Relaxed structures from a DFT study of the aqueous cleavage of the Si-O bond of Si(OSiH3)2F-OSiH3 (a cluster model of SiO2) by acid hydrolysis with H3O⁺; 3 further explicit waters

They can include metastable forms and fragments. Learned potentials proposed many of the starting structures.

The reactants' complex (1 F, 18 H, 7 O and 4 Si atoms, charge +1, singlet), relaxed in B3LYP-D4 in a continuum of water:
30
pbc="F F F"
F -2.533 2.401 -1.138
Si -1.725 1.185 -0.469
O -2.422 0.89 0.943
Si -2.92 -0.054 2.204
O -1.798 -0.028 -1.51
Si -1.818 -1.616 -1.964
O -0.197 1.699 -0.288
Si 0.852 2.269 0.877
O -0.042 -1.378 0.942
O 3.952 -0.293 0.799
O 1.481 0.592 -2.385
O 2.007 -1.202 -0.628
H -3.261 -1.407 1.712
H -4.116 0.59 2.792
H -1.839 -0.128 3.211
H -2.602 -1.708 -3.216
H -2.455 -2.429 -0.904
H -0.433 -2.076 -2.2
H 0.804 1.372 2.053
H 2.2 2.267 0.273
H 0.452 3.641 1.261
H 4.814 -0.671 0.559
H 0.221 -1.034 1.811
H -0.299 -2.299 1.109
H 0.825 1.137 -1.911
H 4.055 0.666 0.684
H 1.019 0.255 -3.169
H 1.792 -0.515 -1.36
H 2.788 -0.841 -0.077
H 1.196 -1.283 -0.013

The products' complex (1 F, 18 H, 7 O and 4 Si atoms, charge +1, singlet), relaxed in B3LYP-D4 in a continuum of water:
30
pbc="F F F"
F 2.495 -0.531 -2.625
Si 1.441 -0.346 -1.428
O 2.069 -0.954 -0.086
Si 2.981 -1.066 1.284
O 0.119 -1.144 -1.87
Si -1.013 -2.309 -1.571
O -1.014 0.232 1.159
Si -1.142 -0.943 2.335
O 0.82 2.191 1.156
O -1.24 2.078 -2.344
O -2.676 1.15 -0.548
O 1.17 1.253 -1.33
H 2.84 -2.436 1.82
H 2.491 -0.075 2.27
H 4.397 -0.788 0.95
H -0.749 -2.927 -0.251
H -0.929 -3.331 -2.638
H -2.351 -1.677 -1.577
H -2.357 -1.713 1.998
H 0.049 -1.822 2.316
H -1.269 -0.317 3.673
H 0.482 3.095 1.261
H 1.562 2.112 1.779
H -0.336 0.954 1.253
H -2.079 1.562 -1.338
H -0.317 1.867 -2.061
H -3.217 0.429 -0.916
H -2.04 0.739 0.148
H 1.109 1.67 -0.429
H -1.294 3.047 -2.39

An intermediate (1 F, 18 H, 7 O and 4 Si atoms, charge +1, singlet), relaxed in B3LYP-D4 in a continuum of water:
30
pbc="F F F"
F -0.819 -0.563 2.101
Si -0.255 -0.891 0.552
O -1.432 -0.006 -0.198
Si -2.431 -0.207 -1.513
O 1.202 -0.176 0.762
Si 2.019 0.564 1.992
O -0.408 -2.515 0.661
Si -0.901 -3.61 1.796
O 1.41 0.943 -2.414
O 1.18 2.841 -0.656
O 0.379 -1.303 -1.331
O -1.025 2.658 0.461
H -3.66 0.567 -1.229
H -2.757 -1.64 -1.684
H -1.781 0.323 -2.733
H 3.323 1 1.444
H 1.27 1.742 2.491
H 2.241 -0.389 3.106
H -2.318 -3.374 2.162
H -0.762 -4.953 1.187
H -0.051 -3.52 3.006
H 0.922 1.148 -3.23
H 2.339 0.855 -2.688
H 1.258 2.111 -1.364
H 0.223 2.783 -0.17
H 1.258 3.703 -1.102
H 0.827 -0.533 -1.774
H 0.984 -2.061 -1.395
H -0.936 2.782 1.42
H -1.297 1.72 0.336

An intermediate (1 F, 18 H, 7 O and 4 Si atoms, charge +1, singlet), relaxed in B3LYP-D4 in a continuum of water:
30
pbc="F F F"
F 2.184 -0.386 -0.305
Si 0.506 -0.338 -0.341
O 0.411 -0.241 -1.975
Si 1.434 -0.207 -3.278
O 0.287 -1.734 0.478
Si 1.235 -2.886 1.193
O -1.368 -0.132 -0.389
Si -2.274 0.282 -1.775
O -2.634 -0.315 1.852
O 0.53 1.102 0.575
O -1.439 2.188 1.651
O 2.605 2.192 1.514
H 2.226 -1.457 -3.336
H 2.34 0.961 -3.187
H 0.578 -0.092 -4.479
H 0.321 -3.882 1.793
H 2.076 -2.277 2.251
H 2.099 -3.542 0.183
H -3.64 0.463 -1.237
H -2.247 -0.821 -2.751
H -1.763 1.546 -2.334
H -3.587 -0.491 1.792
H -2.281 -0.977 2.469
H -0.31 1.575 1.015
H 1.415 1.511 0.933
H -1.882 -0.278 0.479
H -1.99 1.43 1.948
H -1.178 2.663 2.457
H 3.18 1.565 1.982
H 3.165 2.577 0.819

An intermediate (1 F, 18 H, 7 O and 4 Si atoms, charge +1, singlet), relaxed in B3LYP-D4 in a continuum of water:
30
pbc="F F F"
F -2.341 1.949 0.943
Si -1.039 0.93 0.662
O -1.851 -0.463 0.977
Si -3.34 -0.941 1.511
O -0.093 1.578 1.825
Si 1.115 1.22 2.887
O 0.426 -0.309 0.206
Si 0.322 -2.001 0.252
O -0.841 1.459 -0.915
O 1.931 -0.571 -3.098
O -0.469 0.014 -3.006
O 2.598 0.724 -0.796
H -4.388 -0.534 0.545
H -3.3 -2.417 1.614
H -3.625 -0.35 2.839
H 0.986 2.143 4.037
H 0.99 -0.182 3.354
H 2.436 1.411 2.245
H 0.055 -2.454 1.629
H -0.704 -2.475 -0.697
H 1.664 -2.451 -0.183
H -1.418 2.199 -1.16
H 1.271 0.102 -0.17
H -0.612 0.572 -2.159
H 2.362 -0.214 -3.892
H 2.328 -0.094 -2.328
H 0.572 -0.257 -3.071
H -0.999 -0.799 -2.92
H 2.565 1.693 -0.845
H 3.399 0.516 -0.287

An intermediate (1 F, 18 H, 7 O and 4 Si atoms, charge +1, singlet), relaxed in B3LYP-D4 in a continuum of water:
30
pbc="F F F"
F 1.052 -1.923 -1.85
Si 0.503 -0.637 -0.895
O 1.996 0.027 -0.704
Si 3.54 -0.245 -1.229
O -0.072 0.771 0.251
Si 0.934 1.923 0.993
O -0.529 -0.054 -2.029
Si -0.993 -0.446 -3.563
O -2.099 0.364 3.198
O -0.323 -1.32 2.795
O -0.106 -1.669 0.279
O -2.634 0.993 0.587
H 4.379 0.83 -0.654
H 3.598 -0.19 -2.709
H 4.023 -1.564 -0.758
H 1.607 2.751 -0.025
H -0.009 2.746 1.781
H 1.892 1.24 1.881
H 0.166 -0.403 -4.486
H -1.997 0.559 -3.982
H -1.603 -1.797 -3.596
H -0.226 -1.443 1.778
H -2.431 0.628 2.305
H -2.859 -0.016 3.667
H -1.088 -0.595 2.988
H 0.522 -0.978 3.137
H -0.027 -2.614 0.071
H -3.139 0.335 0.081
H -3.001 1.857 0.335
H -1.076 0.873 0.354
